Computed values

LaAu3GeAl [P2/m, no. 10] / DFT-PBEsol / near-Fermi-level density of states (DOS, window half-width ≈ 0.2 eV): 0.396 states/eV per atom
MoReS4, sheet / DFT-PBEsol / near-Fermi-level density of states (DOS, window half-width ≈ 0.2 eV): 0.548 states/eV per atom